Computed values

ordered In0.75Ga0.25P in Amm2
functional: DFT (PBEsol)
volume: 24.0 Å³/atom

CN4Ta3V2 in P3m1
functional: rVV10
density of states within about 0.2 eV of the Fermi level: 0.375 states/eV per atom

CrMnPt6 in P4/mmm
functional: PBEsol+DMFT
largest lasting moment of a d shell in the paramagnet: 3.911 μB
largest instantaneous moment of a d shell: 4.022 μB

K3WO4F in P-43m
functional: DFT (PBEsol)
electron effective mass: 0.62 m_e

Mo5Ag2 in C2/m, on the lattice of Mo5Cu2
functional: optB88-vdW
density of states within about 0.2 eV of the Fermi level: 0.765 states/eV per atom

Mn3P in I-4, uniaxially strained by -0.8% along [001]
functional: DFT (PBEsol)
lattice constant a: 8.800 Å
lattice constant c: 4.331 Å
density: 7.753 g/cm³
mean distance to the nearest neighbour: 2.228 Å
shortest distance from Mn to its first shell of neighbours: 2.211 Å
longest distance from Mn to its first shell of neighbours: 2.785 Å
measured: unstrained Mn3P (Fe3P type, I-4): a = 9.178 Å (X-ray diffraction); unstrained Mn3P (I-4): density 6.698 g/cm³ (X-ray)

Pb2YZn in P4/nmm
functional: r2SCAN-L
remark: doubtful: it includes the strain energy of another functional's geometry
formation energy: -0.29 eV/atom

CPb2Si11 in Imm2
functional: DFT (PBEsol)
formation energy: 0.34 eV/atom

germanium(II) iodide in P63mc
functional: DFT (PBEsol)
electron effective mass: 0.28 m_e

B4CCl6O in R3m, strained +4.5% in shear between [0001] and [11-20]
functional: r2SCAN+D3(BJ)
remark: doubtful: the result may have an error that comes from the set-up or the analysis
electron effective mass: 2.88 m_e

Ba2CaRuSe6 in I4/m, ε_biax = +2.4% in the (001) plane
functional: DFT (PBEsol)
density of states within about 0.2 eV of the Fermi level: 0.785 states/eV per atom
spin polarisation near the Fermi level: -31.68 %
largest spin moment on one atom: 0.668 μB
energy relative to the unstrained cell: 10.88 meV/atom
mean in-plane stress, positive in tension: 2.418 GPa

CoNi7 in R-3m
functional: DFT (LDA)
magnetic moment: 0.68 μB/atom

Fe3H8O12P2 in P21/c
functional: TPSSh
magnetic moment: 0.48 μB/atom

Ir2Al3 in I4/mmm
functional: TM
density of states within about 0.2 eV of the Fermi level: 0.626 states/eV per atom

CoRuFe16 in C2/m
functional: HSE12s
theoretical band gap: 0.00 eV

Sb2SnTe4 in R-3m, uniaxially strained by +0.75% along [1-100]
functional: GW (G0W0@r2SCAN)
remark: doubtful
theoretical band gap: 0.41 eV